Calculated properties

[PBEsol] Rb₂KAu₃Bi₂ in R3̄m, 3 GPa (remark: doubtful): static dielectric constant = 21.1
[r2SCAN] In2TaNbO8 in P2, -1.5% biaxial strain in the (010) plane: static dielectric constant = 17.6
[r2SCAN] Na₄AuBr₂Cl in P2/m: static dielectric constant = 6.9
[r2SCAN] RbAuSeS in Pmc2₁: static dielectric constant = 8.7
[PBEsol] scheelite-type ScVO₄: static dielectric constant = 23.1
[PBEsol] Sc₂Se₃ in R3̄ (remark: doubtful): static dielectric constant = 23.9
[PBEsol] zinc-blende AlP in F-43m, +1.2% uniaxial strain along [111]: static dielectric constant = 10.6 [experiment: unstrained AlP (F-43m): static permittivity = 9.8 (300 K)]
[r2SCAN+D3(BJ)-ATM] NaGeCl₃ in R3c: static dielectric constant = 5.2
[PBEsol] RbIO₃ in R3m, constrained to the CsIO₃ lattice: static dielectric constant = 10.3
[PBEsol] RbK2P in Fm-3m (remark: doubtful): static dielectric constant = 20.0
[PBEsol] Rb₂PdF₂Cl₂ in Pmm2: static dielectric constant = 5.4
[r2SCAN+D3(BJ)-ATM] Cs6OTe2 in P-3m1: static dielectric constant = 10.1
[PBEsol] TaNb2N5 in Cmc21 (remark: doubtful): static dielectric constant = 56.1
[r2SCAN] Li₂ScGaS₄ in I4̄: static dielectric constant = 7.5
[PBEsol] Cu₂AlGaTe₄ in I4̄ (remark: doubtful): static dielectric constant = 13.9
[r2SCAN] RaPbSeO₆ in P312: static dielectric constant = 12.7
[PBEsol] HgGeF₆ in R3̄m, constrained to the HgHfF₆ lattice: static dielectric constant = 9.2
[r2SCAN+D3(BJ)-ATM] FrCsAt₂ in P4/mmm: static dielectric constant = 7.1
[PBEsol] Ba₂BiNbO₆ in C2/m, under uniaxial strain of +1.6% in the [001] direction, other dimensions fixed: static dielectric constant = 299.7
[PBEsol] BaZnO2 in P3121: static dielectric constant = 14.6
[r2SCAN] Rb2ScCl5 in P4/mmm: static dielectric constant = 7.7
[PBEsol] BaZnTe2O7 in Ama2, at 5 GPa: static dielectric constant = 14.9
[r2SCAN+D3(BJ)-ATM] CuGeNO in Pmc2₁: static dielectric constant = 8.2
[PBEsol] K₃AlP₂ in Ibam (remark: doubtful): static dielectric constant = 11.3